Computed values

Q: What does r²SCAN+rVV10 give for planar-constrained hexagonal h-AlN with 16.7% of the cations replaced by Zn and 16.7% by Si (stress-free, one quasi-random Al32Zn8Si8N48 cell) (remark: not checked against measurements)?
A: The ΔE vs. wurtzite (B4) is 332.3 meV per formula unit.

Task: estimate the rev-vdW-DF2 result for the reaction MoO2(acac)2* + H* → MoO2(acac)* + Hacac* on Mo(110) precovered with 9.1 H per nm² (1.75 nm² cell, Hacac: acetylacetone (enol), acac: acetylacetonate) (remark: the barrier may be too high, as the path starts above the reactants' lowest state; the barrier may be too low, as DFT didn't follow the whole path; a lower path may have been missed; DFT didn't follow the whole path).
Answer: TS Mo···O distance (bond cleavage) 2.27 Å, O-H bond length in the transition state (forming bond) 2.62 Å, abs(ν$_{imag}$) at the TS, rigid slab 73 cm⁻¹, Q$_{ads}$^TS (Bader, net) -3.36 e and ZPE(TS) − ZPE(reactant state) 0.01 eV

Task: estimate the r²SCAN+rVV10 result for InCl$_3$ on the 0.25 ML hcp-O (2×2) precovered Ru(0001) surface (coverage 0.99 per nm², intact) (remark: not checked against measurements; partly dissociated, with a bond stretched by over 18%; counts from the monomer, though the vapour can be largely dimers; at best metastable, as a reacted form is lower in r2SCAN+rVV10).
Answer: adsorbate binding energy E$_b$ (more negative = stronger binding) -3.17 eV

Q: What does ωB97X-D3(BJ) give for gaseous InH2(tBu)⁺ (doublet, cation of: (tert-butyl)dihydridoindium)?
A: The distance between the central In atom and a coordinating H atom is 1.676 Å, the distance between the central In atom and a coordinating C atom is 2.456 Å, the angle C-In-H is 101 deg and the angle subtended at In by two H atoms is 157 deg.

Task: estimate the B2GP-PLYP-D3(BJ)//ωB97X-D3(BJ) result for the gas-phase dissociation i-Si4H10 → Si(SiH3)3 + H (remark: not checked against measurements).
Answer: dissociation energy at 0 K 3.48 eV

Task: estimate the r²SCAN+rVV10 result for α-cristobalite SiO2(101) with 4.9 F per nm², after adsorbing 1.2 HF per nm² (1.63 nm² cell) (remark: a rebuilt layer, which a real surface needn't reach; from a provisional projection).
Answer: ⟨ICOHP⟩ of intact Si–O back bonds, before modification, surface Si sites taking up 1 added F -9.09 eV and mean ICOHP of the intact Si–O back bonds after modification, for surface Si bonded to 1 added F -9.26 eV

Q: What does r²SCAN+rVV10 give for the etch step (*Si)3Si(CH3) + HCl(g) → (*Si)2SiCl(CH3) + *SiH (HCl breaking the Si-Si back bond) on Si(111), with one CH3 on each top Si atom (1.15 nm² cell)?
A: The Si-Cl distance at the transition state (a bond that the reaction forms) is 3.43 Å, the Si-H distance at the transition state (a bond that the reaction forms) is 1.67 Å, the chlorine–hydrogen separation in the transition state for the bond that breaks is 2.14 Å, the scissile Si–Si bond length in the transition-state geometry is 2.81 Å and the transition-state imaginary frequency ν‡ (lower limit) is 261 cm⁻¹.

Task: estimate the HSE06 + Boltzmann transport with a constant mean free path result for rubidium copper selenide (RbCu$_4$Se$_3$) (space group P4/mmm, No. 123) (r2SCAN structure) (remark: the same calculation in r2SCAN missed its lab check; so anisotropic that a polycrystal's value can lie far from the mean).
Answer: n$_H$(295 K) from the magnitude of the mean Hall coefficient 0.554 ×10²² cm⁻³ and Hall mobility μ$_H$ at 295 K per nanometer of mean free path 3.33 cm2/V·s

Task: estimate the transition-state theory on optB88-vdW//r²SCAN+rVV10 (no better than guessing on published processes) result for the initial uptake of tetrakis(dimethylamido)hafnium after the inhibitor 1,3-dimethylimidazol-2-ylidene (100 Pa; a full layer wherever it stays) on bare Cu(111) surface relative to amorphous SiO$_2$ with 4.1 OH nm⁻² (precursor at 10 Pa) (remark: r2SCAN+rVV10 missed its lab check on sticking probabilities; first steps on ideal surfaces, not a film's selectivity; one patch of a glass that a learned potential made; the slab has a lower form; this approach missed its lab check on selectivity; uptake on Cu(111) is rough; uptake on SiO2 is rough).
Answer: log10 of the uptake rate ratio of Cu(111) to SiO$_2$ at 250 °C -19.2 and log10 of the uptake rate ratio of Cu(111) to SiO$_2$ at 350 °C -16.1

Q: What does transition-state theory on rev-vdW-DF2//r²SCAN+rVV10 (no better than guessing on published processes) give for the initial uptake of MoCl5 after the inhibitor bis(dimethylamino)dimethylsilane (100 Pa; a full layer wherever it stays) on bare Mo(110) versus amorphous Si3N4 with 4.3 NH2 and 4.3 NH per nm² (precursor at 10 Pa) (remark: this method missed its lab check on sticking probabilities; first steps on ideal surfaces, not a film's selectivity; one patch of a glass that a learned potential made; the slab has a lower form; this approach missed its lab check on selectivity; uptake on Mo(110) is rough; uptake on Si3N4 may be too high)?
A: The log10 of the uptake rate ratio of Mo(110) to Si$_3$N$_4$ at 250 °C is 0.0 and the log10 of the uptake rate ratio of Mo(110) to Si$_3$N$_4$ at 400 °C is 0.5.

Task: estimate the r2SCAN result for a Ga atom (neighbours O at 1.94, 1.96, 1.99 and 1.99 Å; H at 1.60 Å; nearest metal Ga at 2.96 Å; 1.6 Å from the defect) at interstitial H (charge -1; as H on metal; nearest metals Ga at 1.6 Å, In at 2.5 Å, Ga at 3.0 Å, Ga at 3.2 Å and Ga at 3.5 Å) in amorphous oxide of In and Ga in the atomic ratio 1:5 (remark: not checked against measurements; a learned potential made the glass; usually not the lowest form at this charge; without the cell's charged background, about 0.2 eV higher per unit of positive charge; with the core hole its sign may differ).
Answer: Ga 1s BE shift (initial state only) vs. mean Ga BE of the defect-free film -0.39 eV and initial-state Ga 1s core-level binding energy shift relative to the same atom in the defect-free structure -0.47 eV

Task: estimate the PBE0-D3(BJ)/SMD//B3LYP-D4 with no outer waters and a literature proton hydration energy result for the aqueous equilibrium [In(C2H6O7P2)(OH)(H2O)3] ⇌ [In(C2H5O7P2)(OH)(H2O)3]⁻ + H⁺ (ligand, in any protonation state: 1-hydroxyethane-1,1-diphosphonate) (remark: the same calculation in ωB97M-V/SMD missed its lab check; the method's mean absolute error on like measurements is 4.1 log units).
Answer: dissociation constant (pKa, 25 °C) 3.2